Simulation summary

Compound	Symmetry	Case	Functional	Remark	Result	expt.
LaY4LiS8	I-4	-	DFT-HSE06	-	volume per atom 20.8 Å³ per atom	-
4H-zinc monosulfide	-	uniaxially strained by +0.8% along [0001]	HSE12	-	calculated lowest direct bandgap 3.771 eV	unstrained ZnS (4H, P63mc): band gap = 3.85 eV
Cr3CoSn2	P4mm, no. 99	-	DFT-PBEsol	-	DOS near E_F (about ±0.4 eV) 1.016 states/eV per atom; electron spin polarization in an energy window around E_F 11.22 %; max. atomic spin moment m_s 2.548 Bohr magnetons	-
Y2ScInO	P4/mmm	-	DFT-PBEsol	-	formation enthalpy -1.54 eV atom⁻¹	-
Sc3Ru3Ge2Si	P-62m, no. 189	-	DFT (LDA)	-	DOS near E_F (about ±0.2 eV) 0.318 states/eV per atom	-
Cd6ZnSe3Te4	R3m, no. 160	-	Stillinger-Weber (force field)	-	bulk modulus 49 GPa	-
Ca2MgO3	Immm	at 4.5 GPa	vdW-DF-cx	-	volume per atom 12.0 Å³ per atom	-
TaZr4TiN6	P4mm, no. 99	-	DFT-PBEsol	without LO-TO splitting	highest-frequency Γ mode without LO–TO splitting 635 cm-1	-
SrMg2Au	Cmcm, no. 63	-	PBEsol+U	-	volume per atom 25.4 Å³ per atom	-
MgGaTlSe2Te2	C2, no. 5	+3% [001]/[010] shear strain	PET-MAD-S 1.6 (machine-learned potential)	without LO-TO splitting	highest-frequency Γ mode without LO–TO splitting 265 cm-1	-
Al3Ni2	Immm, no. 71	-	DFT-PBEsol	without LO-TO splitting	highest-frequency Γ mode without LO–TO splitting 367 cm-1	-
KCuS	P63/mmc, no. 194	-	MACE-MPA-0 (machine-learned potential)	-	formation enthalpy -0.71 eV atom⁻¹	-